DFT results

With r2SCAN+rVV10, we obtain for the (40$\bar{1}$) surface of Y$_3$RhC$_4$ (space group C2/m, no. 12) (remark: perhaps lowered by a distortion) a specific surface energy of 1.30 J m⁻².

With DFT (r2SCAN), we obtain for the (121) surface of Bi2MgS4 (space group Pnma) a specific surface energy of 0.39 J m⁻².

With r2SCAN+rVV10, we obtain for the (021) surface of Cs$_2$AgH$_2$I$_2$F$_3$ (space group C2, no. 5) a specific surface energy of 0.24 J m⁻².

Calculations on the (0001) surface of Zr$_8$N$_9$ (space group P6$_3$/mmc, no. 194) with DFT (r2SCAN) yield a specific surface energy of 0.43 J m⁻².